Simulation summary

Crystal; Case; Functional; Remark; Mean initial-state Zn 1s binding-energy shift (of the 3 bonded to 3 O, relative to the mean of all) [eV]; Mean initial-state Zn 1s binding-energy shift (of the 19 bonded to 4 O, relative to the mean of all) [eV]
a-InGaZnO₄ at a low density of 5.24 g/cm³; 24 Zn atoms, defect-free, quenched sample 1; r2SCAN; "not checked against measurements; a learned potential made the glass"; 0.40; -0.03